formation of HCl* and Si* from SiCl* and H* on the Si-terminated PtSi (011) facet (axis convention b < a < c)
functional: optB88-vdW//rev-vdW-DF2
remark: the same calculation in rev-vdW-DF2 missed its lab check
reaction barrier referenced to the separately adsorbed reactants: 1.92 eV

NH3 adsorbate on a bare silicon (100) substrate, p(2×2) buckled-dimer surface, undissociated, 0.85 molecules/nm²
functional: RPA+rSE@PBEsol//r2SCAN+rVV10
remark: the same calculation in CCSD(T)-corrected RPA+rSE missed its lab check
adsorption energy E_ads (negative = exothermic): -1.52 eV

polar orthorhombic HfO2 [Pca2_1], F-F pair (FO–FO), global-minimum configuration found for each charge state
functional: hybrid DFT (HSE06)
remark: the pair may not be bound; not checked against measurements
relaxation volume for q = +2, EF at the VBM: 1.7 Å3
relaxation volume of the defect with charge +2, electron chemical potential at the CBM: 4.5 Å3
gradient of formation energy against tensile biaxial strain, (001) plane, charge +2, p-type limit (EF at VBM): -35 meV/%
slope of defect formation energy vs. tensile strain, uniaxial stress along [100], charge +2, Fermi level at the valence band edge: -50 meV/%

NaCl-type Al0.75Sc0.25N with 4.17% Ca and 4.17% Zr substitution on the cation sublattice, zero external stress, random alloy modelled by one Al32Sc12Zr2Ca2N48 SQS
functional: HSE06 on r2SCAN+rVV10 geometries
remark: not checked against measurements
valence band edge relative to the wurtzite VBM, with levels aligned at the anions: 1.02 eV
E_CBM − E_CBM(wurtzite), aligned at the anions: -0.70 eV

vacant O site near the boundary between non-crystalline ZrO2 and non-crystalline Al2O3, interface 2, depth 3.1 Å into a-Al2O3, 3 aluminum neighbors
functional: hybrid DFT (HSE06)
remark: one site in one model; a metastable level; this method missed its lab check; includes rebonding
vertical transition level relative to the a-ZrO2 valence band maximum, q = +1 → 0: 5.24 eV
structural relaxation energy after vertical charging, q = +1 to q = 0: 1.57 eV
vertical transition level relative to the a-ZrO2 valence band maximum, q = 0 → +1: 1.99 eV
structural relaxation energy after vertical charging, q = 0 to q = +1: 1.69 eV
mass-weighted displacement ΔQ between charge states +1 and 0: 8.6 amu^½ Å

gas-phase dissociative electron attachment e⁻ + ZrCp(OH)2 → Zr(OH)2 + Cp⁻
functional: r2SCAN-D4//ωB97X-D3(BJ)
remark: not checked against measurements; a ground state's spin is unsure
thermochemical threshold at 0 K: 2.73 eV

Cl interstitial in 4:1:1 (In:Ga:Zn) amorphous In-Ga-Zn oxide, at a site where it rests at charge -1 as a chloride ion, with Cl bonded to Zn at 2.53 Å, In at 2.68 Å, In at 2.71 Å, In at 2.93 Å, Fermi level at the conduction band minimum, against ½Cl2
functional: HSE06 (relaxed in HSE06)
remark: a learned potential made the glass; not checked against measurements; one site in one model
energy of formation for charge state -1: -0.89 eV

neutral B atom interacting with a neutral Ge atom in vacuum, lowest electronic state found, relative to the separated-atom limit
functional: scalar-relativistic PBE0
remark: not checked against measurements
two-body interaction energy at 0.35 Å separation: 927.0 eV
two-body interaction energy at 0.4 Å separation: 671.6 eV
two-body interaction energy at 0.45 Å separation: 487.2 eV
two-body interaction energy at 0.5 Å separation: 354.6 eV
two-body interaction energy at 0.6 Å separation: 195.1 eV
two-body interaction energy at 0.7 Å separation: 114.3 eV

isolated Cu atom on suspended single-layer h-BN containing a V_B, strained 2% biaxially in tension
functional: rev-vdW-DF2 on r2SCAN+rVV10 geometries
remark: the same calculation in r2SCAN+rVV10 missed its lab check
E_ads at the most favorable site, referenced to the isolated atom, positive for binding: 6.24 eV
transition-state energy for penetration relative to the free atom: -5.59 eV
energy relative to an adatom on the pristine sheet at its deepest site: -5.85 eV
transition-state energy for passing through the sheet, relative to an adatom on the pristine sheet: -5.21 eV

monoclinic ZrO2 [P21/c], Cl on O's site next to interstitial O, charge -1, on the O site with 3 Zr at 2.05 to 2.16 Å, atom: O with 3 Zr at 2.12 to 2.19 Å, 4 O at 2.39 to 2.65 Å and 1 Cl at 2.64 Å, part of the defect
functional: r2SCAN ΔSCF
remark: such values missed their lab check
O 1s BE shift referenced to the mean over O sites in the pristine host: -1.11 eV
initial-state term of ΔEB(O 1s) (reference: mean over O sites in the perfect lattice): -0.88 eV
screening contribution to the O 1s binding-energy shift vs. the oxygen site average in the pristine crystal: -0.23 eV

w-ZnO with 25% Mg on the cation sublattice, ordered as complete columns parallel to c, supercell of Zn36Mg12O48, σij = 0 for all components
functional: DFT (r2SCAN)
remark: not checked against measurements
kt²: 10.3 %

(101)-oriented alpha-cristobalite SiO2 with 4.9 Q3 Si-OH surface sites per nm², band of the Si-O stretch of OH bonded to Hf and Si (mixed with the motion of the slab's own bonds; one mode per cell) at the reacting site after the step O-H* + HfCl4 → O-HfCl3* + HCl, 1.6 nm² per periodic cell
functional: rev-vdW-DF2
remark: not checked against measurements; the product may have lower forms; less sure, as it couples to atoms that were held
per-cell infrared absorption intensity for light polarized normal to the surface: 35 km/mol

β-Ga2O3 [C2/m], Pd incorporated on the Ga sublattice (PdGa), global-minimum configuration found for each charge state
functional: hybrid DFT (HSE06)
remark: the supercell may bias an open shell's anisotropy; not checked against measurements
CTL (+1/0) referenced to the valence band edge, cell volume changed hydrostatically by -1.5%: 2.464 eV
CTL (+1/0) referenced to the valence band edge, cell volume changed hydrostatically by +1.5%: 2.361 eV
thermodynamic transition level ε(+1/0) relative to the valence band maximum under -2% biaxial strain in the (001) plane: 2.525 eV
thermodynamic transition level ε(+1/0) relative to the valence band maximum under +2% biaxial strain in the (001) plane: 2.203 eV
defect level E(+1/0) − Ev, uniaxially stressed along [100] to -1% strain: 2.411 eV
defect level E(+1/0) − Ev, uniaxially stressed along [100] to +1% strain: 2.408 eV

the gas-phase reaction Al(CH3)3 + Si(OH)2(OSiH3)2 → Al(OSi(OH)(OSiH3)2)(CH3)2 + CH4, second reactant: a molecular model of a geminal silanol; surface modeled: silica
functional: ωB97M-V//ωB97X-D3(BJ)
remark: not checked against measurements
activation enthalpy at 298 K relative to the separated reactants on the singlet surface: -28.6 kJ mol⁻¹

glassy Hf2Si2O5N2, reaction Si-N + H2O → Si-OH + H-N of one molecule with one Si-N bond, one representative bond, length 1.69 Å, reacting Si center with 2 O and 2 N neighbors, departing N with 3 Si at 120° and 151° relative to the bond
functional: r2SCAN on r2SCAN+rVV10 geometries
remark: barely checked against measurements; a learned potential made the glass; other bonds change too; probably about 0.2 eV too low, to judge by coupled cluster on molecules; the search is unsure in glasses with a metal; includes the molecule's move from another atom, where it may react more easily; the attacked bond doesn't fully break
energy barrier relative to the most stable pre-reaction complex at the bond: 3.04 eV

gas-phase dissociative electron attachment e⁻ + HfCl3(acac) → HfCl3⁻ + acac, acac: acetylacetonato
functional: ωB97M-V//ωB97X-D3(BJ)
remark: not checked against measurements
thermochemical threshold at 0 K: 4.25 eV